Simulation summary

| compound | case | method | remark | Δφ$_{Bn}$ on switching P from pointing toward the electrode to pointing away from it [eV] |
|---|---|---|---|---|
| orthorhombic (Pca2_1) Hf$_{0.5}$Zr$_{0.5}$O$_2$(001) ferroelectric capacitor with Mo(110) electrodes at zero bias | 8 cation planes thick, ordered alloy, bcc Mo strained to fit the film, abrupt single-domain model, polarization counted from cubic fluorite, with Ti in place of the metal of the electrode's first plane at its top interface, at the top electrode | r2SCAN+rVV10 | this method missed its lab check; a band edge is near the Fermi level in r2SCAN+rVV10, so carriers may spill into the film; electrons in the film probably pin an interface's barrier; includes any change in the interface's bonding | 0.75 |
| wurtzite-phase Al$_{0.67}$Sc$_{0.33}$N(0001) layer between two molybdenum (110) contacts held at the same potential | 8 cation planes thick, ordered alloy with zigzag chains of the rarer cation, bcc Mo strained to fit the film, abrupt single-domain model, with Sc in place of all the outermost cations at its top interface, at the top electrode | TASK on r2SCAN+rVV10 geometries | the same calculation in r2SCAN+rVV10 missed its lab check; carriers spilled into the film in r2SCAN+rVV10, so barriers and fields reflect a pinned band edge, not the interface; includes any change in the interface's bonding | -3.10 |